Computed values

PBEsol gives tetragonal Na4CuTl3 intermetallic (space group P-4m2) (remark: without LO-TO splitting) a top zone-centre optical mode of 209 cm⁻¹.
PBEsol predicts that rock-salt scandium monosulfide (space group Fm-3m) (remark: without LO-TO splitting) has a top zone-centre optical mode of 325 cm⁻¹.
PBEsol predicts that CuPt-ordered In0.5Ga0.5As ((0001)-plane biaxial strain: -0.5%) (remark: without LO-TO splitting) has a top zone-centre optical mode of 252 cm⁻¹.
PET-MAD-S 1.6 (machine-learned potential) gives rhombohedral TaNb2C3 (tantalum niobium carbide) (space group R32) (ε = +3% along [0001], all other strain components zero) (remark: without LO-TO splitting) a top zone-centre optical mode of 485 cm⁻¹.
MACE-MPA-0 (machine-learned potential) gives trigonal Ba2TiNbS6 (barium titanium niobium sulfide) (space group P-3m1) (remark: without LO-TO splitting) a top zone-centre optical mode of 356 cm⁻¹.
r2SCAN gives K2Na3Cl5 (space group I4/mmm) (remark: without LO-TO splitting) a top zone-centre optical mode of 239 cm⁻¹.
PBEsol predicts that Ga2AlN3 (space group P63mc) (+1.12% shear strain between [0001] and [11-20]) (remark: without LO-TO splitting) has a top zone-centre optical mode of 801 cm⁻¹.
PBE gives Al3InAs4 (space group P-43m) (-0.5% uniaxial strain along [110]) (remark: without LO-TO splitting) a top zone-centre optical mode of 353 cm⁻¹.